an O vacancy near the interface of Al2O3/SiO2 on Si(001), 0.9 Å into the amorphous SiO2 from interface 4, the lower (001) face of Si against SiO2, at a site bonded to 2 Si
functional: TASK
remark: one site in one model; one charge is only metastable; includes a wider rearrangement of the stack; not converged with the cell's size; the same calculation in HSE06 missed its lab check
ε(+1/0) − E$_{VBM}$, Si: -2.65 eV